Simulation summary

* Ge dangling bond with two Ge and one Si back-bond near the SiO2/Si0.25Ge0.75(001) interface, the Si0.25Ge0.75 relaxed, 0.5 Å into the Si0.25Ge0.75 from interface 2, total charge +1, reaction: Ge-H + H in a bond of the channel → bare Ge + H2: r²SCAN (remark: one path at one site in one model; the same calculation in HSE06 missed its lab check) E_saddle w.r.t. isolated dangling bond (q = 0) + H2(g) + hole at the Si0.25Ge0.75 VB edge 1.32 eV, final-state energy minus the summed energies of the lone neutral dangling bond, gas-phase H2 and a hole at the Si0.25Ge0.75 valence band edge 0.50 eV